Compound	Space group	Case	Method	Result
rhombohedral Bi$_{2}$PbO$_{4}$	R$\bar{3}$m	(0001) face	r2SCAN+rVV10	E$_{vac}$ − E$_{VBM}$ 4.27 eV
monoclinic AuSbTe	C2/c	-	r2SCAN+rVV10	density 9.09 g/cm³; cohesive energy of the solid 3.16 eV per atom